At the a mean-field microkinetic model on r²SCAN+rVV10//rev-vdW-DF2 (worse than guessing on published processes) level, thermal ALD of rhodium films on the Rh(111) substrate by sequential exposures to [Rh(acac)3] and H2O2 (doses: 10 Pa for 2 s then 100 Pa for 10 s, with 5 s purges, acac: acetylacetonate) (remark: this model missed its lab check; the model has no sink for the precursor's carbon, so any that stays limits growth; the slab's lower magnetic state isn't used; self-limited growth) shows a net number of Rh atoms deposited per unit area per cycle at 300 °C of 0.88 atoms/nm² and a net number of Rh atoms deposited per unit area per cycle at 400 °C of 0.96 atoms/nm².